With r²SCAN, we obtain for TmCo6Ge6 (P6/mmm) a N(E_F) of 0.23 per eV per atom.